DFT results

Q: What does r2SCAN give for the neutral Fe vacancy (V_Fe) in trigonal Ba3TiFe2O9 in P-3m1, trigonal (30-atom supercell)?
A: The mean outward shift of the defect site's first shell of neighbours is 0.225 Å and the largest shift of a host atom is 0.277 Å.

Q: What does rVV10 give for a sheet of Sn2Pt2SSe7 in Cm (2 layers) (remark: doubtful)?
A: The ionization energy is 5.67 eV.

Q: What does r2SCAN give for Lu substituting for Zr (site 2 of 2) in CaZrGeO5 in P-1 (1 in 4)?
A: The lattice constant a is 5.576 Å, the lattice constant b is 5.822 Å, the lattice constant c is 7.489 Å, the mean distance from the doped site to its 6 nearest neighbours is 2.152 Å and the change in volume per atom is 0.822 %.

Q: What does r2SCAN give for the neutral As vacancy (V_As) (site 3 of 7) in monoclinic Ga4Al4As7Sb in Cm, monoclinic (relative to the pure elements, supercell of 32 atoms)?
A: The formation energy is 4.09 eV.

Task: estimate the PBEsol result for tetragonal CaPd2SiP(1 0 0) in I4mm, tetragonal (4.1 Å thick).
Answer: work function 3.89 eV

Task: estimate the PBEsol result for the neutral O vacancy (V_O) in orthorhombic Ti3ZnO in Cmcm, orthorhombic (relative to the pure elements, supercell of 30 atoms).
Answer: formation energy 6.30 eV

Q: What does HSE06 give for Nb substituting for vanadium (Nb_V) in tetragonal Ti4VN4 in I4/m, tetragonal (1 out of 4) (remark: doubtful: it includes the strain energy of another functional's geometry)?
A: The substitution energy is 0.16 eV.

Task: estimate the r2SCAN result for the (110) surface of Ti2FeIr in P4/mmm (6.3 Å film) (remark: doubtful).
Answer: net magnetic moment 0.20 μB/atom